Crystal, Case, Method, Remark, Ru 3d5/2 core-level binding energy relative to EF (calibrated against one experimental peak) [eV], Binding energy offset of the ruthenium 3d5/2 photoemission peak from the substrate's own peak [eV]
(2×2)-O_hcp/Ru(0001) at θ_O = 0.25, "surface Ru atom (bonded to H, O and 9 Ru; 1.1 Å below the adsorbate-free surface's top heavy atom) beside the adsorbed product of the step NH3 → NH2* + H* (NH3 dissociates at a bond to H), 0.99 nm⁻² coverage", RPBE ΔSCF on r2SCAN+rVV10 geometries, the product may have lower forms, 280.06, 0.07